First-principles data

Ge2CO2 (I-4m2), +0.5% biaxial strain in the (001) plane / PBE+D3 / volume per atom: 12.4 Å3/atom